Computed values

Formula & Symmetry & Functional & Result \\
\hline
In$_4$Au$_3$Sr & P4/mmm & r2SCAN & magnitude of the In quadrupole coupling constant 41.0 MHz; In NQR frequency ν$_{NQR}$ (highest line) 6.56 MHz \\
ZnTi$_3$ & Pm$\bar{3}$n & r2SCAN & magnitude of the Zn quadrupole coupling constant 0.425 MHz; Zn NQR frequency ν$_{NQR}$ (highest line) 0.127 MHz \\
AgCeTeS & R$\bar{3}$m & r2SCAN+rVV10 & magnitude of the S quadrupole coupling constant 1.32 MHz; S NQR frequency ν$_{NQR}$ (highest line) 0.662 MHz \\
KGaH3BP2O10 & C2/c & r2SCAN & magnitude of the Ga quadrupole coupling constant 12.8 MHz; Ga NQR frequency ν$_{NQR}$ (highest line) 6.54 MHz; V$_{zz}$ at the B nucleus -0.196 ×10²¹ V/m²; asymmetry parameter η of the B EFG tensor 0.45; magnitude of the B quadrupole coupling constant 0.192 MHz; B NQR frequency ν$_{NQR}$ (highest line) 0.099 MHz \\
Bi$_2$CrZr$_4$ & I4/mcm & r2SCAN & magnitude of the Cr quadrupole coupling constant 3.71 MHz; Cr NQR frequency ν$_{NQR}$ (highest line) 1.86 MHz; V$_{zz}$ at the Bi nucleus 30.6 ×10²¹ V/m²; asymmetry parameter η of the Bi EFG tensor 0.30; magnitude of the Bi quadrupole coupling constant 312 MHz; Bi NQR frequency ν$_{NQR}$ (highest line) 51.6 MHz \\
AlBaSbS$_4$ & P2$_1$/m & r2SCAN+rVV10 & magnitude of the Al quadrupole coupling constant 5.86 MHz; Al NQR frequency ν$_{NQR}$ (highest line) 1.74 MHz; V$_{zz}$ at the Sb nucleus -21.5 ×10²¹ V/m²; asymmetry parameter η of the Sb EFG tensor 0.32; magnitude of the Sb quadrupole coupling constant 283 MHz; Sb NQR frequency ν$_{NQR}$ (highest line) 83.2 MHz \\
InCrSc$_2$C & P4/mmm & r2SCAN & magnitude of the Cr quadrupole coupling constant 44.2 MHz; Cr NQR frequency ν$_{NQR}$ (highest line) 22.1 MHz; V$_{zz}$ at the In nucleus -4.31 ×10²¹ V/m²; asymmetry parameter η of the In EFG tensor 0.00; magnitude of the In quadrupole coupling constant 80.4 MHz; In NQR frequency ν$_{NQR}$ (highest line) 13.4 MHz \\
MgCaTe$_2$ & Pmmn & r2SCAN+rVV10 & magnitude of the Mg quadrupole coupling constant 2.98 MHz; Mg NQR frequency ν$_{NQR}$ (highest line) 0.882 MHz \\